DFT results

Sr6SiGeO2 [Pmma], Pmma order with 33% unlike pairs / MACE-MPA-0 (machine-learned potential) / volume: 25.7 Å³/atom
MgZnSe2 (magnesium zinc selenide) [P6_3mc, No. 186], (0001) biaxial strain, ε = +3.6% / PET-OMat-S+D3(BJ) (machine-learned potential) / lowest optical phonon at the zone centre (negative if imaginary): 35.40 cm⁻¹
TiNaNBr [R3m, No. 160], (0001) biaxial strain, ε = -1.5% / PBEsol / density of states within about 0.2 eV of the Fermi level: 0.416 states/eV per atom / mean Fermi velocity: 1.758 10⁵ m/s / spin polarisation near the Fermi level: 3.85 % / largest spin moment on one atom: 0.567 μB / energy relative to the unstrained cell: 5.131 meV/atom / mean in-plane stress, positive in tension: -3.136 GPa
CdAl2O4 (cadmium aluminum oxide) [Fd-3m, No. 227], at the lattice parameters of CdGa2O4 / PBEsol / hole mass (harmonic mean over directions): 1.148 m_e